hydroxylated monoclinic HfO2(-111) surface with 2.3 terminal and 2.3 bridging OH groups per nm², HfCl4 adsorbed on a full inhibitor layer of butanethiol (bound by BuSH + OH* → C4H9S* + H2O; 3.8 per nm²), 1.31 nm² supercell | ωB97M-V//r2SCAN+rVV10 (remark: not checked against measurements; it binds more strongly between the inhibitors) | molecular adsorption energy (negative if bound): -1.25 eV
pristine (100) surface of TiN, MoCl5 adsorbed on a full inhibitor layer of isopropanol (bound by iPrOH → C3H7O* + ½ H2; 5.0 per nm²), 1.78 nm² supercell | rev-vdW-DF2//r2SCAN+rVV10 (remark: not checked against measurements; the adsorbed precursor is ionized, so this holds only at about one per cell) | molecular adsorption energy (negative if bound): -1.67 eV
bare ruthenium(0001), HfCl4 adsorbed on a full inhibitor layer of 1,2-ethanedithiol (bound by ethanedithiol → C2H5S2* + ½ H2; 3.2 per nm²), less one molecule per cell,, 1.57 nm² supercell | rev-vdW-DF2//r2SCAN+rVV10 (remark: not checked against measurements) | molecular adsorption energy (negative if bound): -2.48 eV
bare W(110), H2O adsorbed on a full inhibitor layer of (dimethylamino)dimethyl(octyl)silane (bound by SiMe2(nOct)(NMe2) → SiC11H26N* + CH3*; 1.3 per nm²), 1.48 nm² cell | optB88-vdW//r2SCAN+rVV10 (remark: r2SCAN+rVV10 missed its lab check on layers' densities and losses) | molecular adsorption energy (negative if bound): -0.21 eV
pristine (110) surface of NiAl, butanethiol adsorbed, 0.92 nm² supercell | rev-vdW-DF2//r2SCAN+rVV10 (remark: not checked against measurements) | molecular adsorption energy (negative if bound): -0.83 eV
bare copper(111), bis(cyclopentadienyl)dimethylhafnium adsorbed on a full inhibitor layer of acetic acid (bound by AcOH → C2H3O2* + ½ H2; 6.7 per nm²), 1.48 nm² supercell | optB88-vdW//r2SCAN+rVV10 (remark: not checked against measurements) | molecular adsorption energy (negative if bound): -0.59 eV
a-Al2O3 slab with 7.2 surface OH per nm², MoCl5 adsorbed on a full inhibitor layer of octylphosphonic acid (bound by OctPO3H2 → OctPO3H2*; 4.5 per nm²), 1.11 nm² supercell | r2SCAN+rVV10 (remark: not checked against measurements; one patch of a glass that a learned potential made; the reference layer relaxed to a lower form; the slab has a lower form) | molecular adsorption energy (negative if bound): -0.58 eV
hydroxylated (0001) surface of hexagonal La2O3 with 10.0 OH groups per nm², MoCl5 adsorbed on a full inhibitor layer of butanethiol (bound by BuSH + OH* → C4H9S* + H2O; 5.8 per nm²), less one molecule per cell,, 1.20 nm² supercell | optB88-vdW//r2SCAN+rVV10 (remark: not checked against measurements; the slab has a lower form; the surface has many forms, and lower ones may exist) | molecular adsorption energy (negative if bound): -1.04 eV
a-SiO2 slab with 4.1 surface OH per nm², (tert-butylimido)tris(dimethylamido)tantalum adsorbed on a full inhibitor layer of (dimethylamino)trimethylsilane (bound by SiMe3(NMe2) + H* → SiC3H9* + C2H7N; 2.8 per nm²), less one molecule per cell,, 1.45 nm² supercell | r2SCAN+rVV10 (remark: not checked against measurements; one patch of a glass that a learned potential made; the slab has a lower form) | molecular adsorption energy (negative if bound): -0.76 eV
a-Ta2O5 slab with 4.7 surface OH per nm², MoCl5 adsorbed on a full inhibitor layer of butanethiol (bound by BuSH + OH* → C4H9S* + H2O; 3.1 per nm²), less one molecule per cell,, 1.27 nm² supercell | rev-vdW-DF2//r2SCAN+rVV10 (remark: not checked against measurements; one patch of a glass that a learned potential made; the slab has a lower form) | molecular adsorption energy (negative if bound): -1.38 eV
amorphous Si3N4 with surface densities of 4.3 NH2 and 4.3 NH per nm², H2O adsorbed on a full inhibitor layer of octylphosphonic acid (bound by OctPO3H2 + NH2* → PC8H18O3* + NH3; 4.3 per nm²), 1.16 nm² supercell | ωB97M-V//r2SCAN+rVV10 (remark: r2SCAN+rVV10 missed its lab check on layers' densities and losses; one patch of a glass that a learned potential made; the slab has a lower form) | molecular adsorption energy (negative if bound): -0.22 eV
Si(110), with one H on each top Si atom, tricarbonyl(trimethylenemethane)ruthenium adsorbed, 1.25 nm² cell | optB88-vdW//r2SCAN+rVV10 (remark: not checked against measurements) | molecular adsorption energy (negative if bound): -0.50 eV
hydroxylated wurtzite ZnO(0001) (5.6 bridging OH/nm²), bis(ethylcyclopentadienyl)ruthenium adsorbed on a full inhibitor layer of butanethiol (bound by BuSH + OH* → C4H9S* + H2O; 5.5 per nm²), less one molecule per cell,, 1.44 nm² supercell | optB88-vdW//r2SCAN+rVV10 (remark: not checked against measurements; the polar slab has an unscreened field) | molecular adsorption energy (negative if bound): -0.77 eV
Mo native oxide, modeled as a-MoO3 with 4.1 OH/nm², tetrakis(dimethylamido)hafnium adsorbed on a full inhibitor layer of butanethiol (bound by BuSH + OH* → C4H9S* + H2O; 4.1 per nm²), 1.46 nm² supercell | optB88-vdW//r2SCAN+rVV10 (remark: not checked against measurements; one patch of a glass that a learned potential made) | molecular adsorption energy (negative if bound): -1.28 eV
rutile SnO2(110) with 4.7 nm⁻² terminal OH and 4.7 nm⁻² bridging OH, HfCl4 adsorbed on a full inhibitor layer of (dimethylamino)trimethylsilane (bound by SiMe3(NMe2) + H* → SiC3H9* + C2H7N; 2.3 per nm²), 1.29 nm² supercell | r2SCAN+rVV10 (remark: not checked against measurements; sensitive to the slab's thickness) | molecular adsorption energy (negative if bound): -0.31 eV
bare molybdenum(110), H2 adsorbed on a full inhibitor layer of iodoethane (bound by EtI → C2H5* + I*; 2.6 per nm²), 1.54 nm² supercell | rev-vdW-DF2//r2SCAN+rVV10 (remark: r2SCAN+rVV10 missed its lab check on layers' densities and losses) | molecular adsorption energy (negative if bound): -0.06 eV
amorphous WO3 with 4.1 OH/nm² (model of the native oxide on W), H2O adsorbed on a full inhibitor layer of butylphosphonic acid (bound by BuPO3H2 + OH* → PC4H10O3* + H2O; 1.4 per nm²), 1.46 nm² supercell | HSE06-D3(BJ)//r2SCAN+rVV10 (remark: r2SCAN+rVV10 missed its lab check on layers' densities and losses; one patch of a glass that a learned potential made) | molecular adsorption energy (negative if bound): -0.60 eV
bare tetragonal W2N(001), β-Mo2N-type, MoCl5 adsorbed, 1.46 nm² supercell | rev-vdW-DF2//r2SCAN+rVV10 (remark: not checked against measurements; its electronic state is in doubt; the slab has a lower form) | molecular adsorption energy (negative if bound): -7.15 eV
bare platinum(111), MoCl5 adsorbed on a full inhibitor layer of butanethiol (bound by BuSH → C4H9S* + ½ H2; 5.4 per nm²), 1.67 nm² supercell | optB88-vdW//r2SCAN+rVV10 (remark: not checked against measurements; the adsorbed precursor is ionized, so this holds only at about one per cell) | molecular adsorption energy (negative if bound): -1.38 eV
disordered RuO2 layer on Ru(0001), with 3.8 OH per nm² (a model of ruthenium's native oxide), carrying the product of O-H* + MoO2Br2 → O-MoO2Br* + HBr, H2 adsorbed, 1.57 nm² supercell | rev-vdW-DF2//r2SCAN+rVV10 (remark: not checked against measurements; its electronic state is in doubt; one patch of a glass that a learned potential made) | molecular adsorption energy (negative if bound): -0.10 eV